{"formula": "AlGaSb2", "sg": "P3m1", "xc": "HSE06@PBE", "theoretical min. direct gap [eV]": 0.759}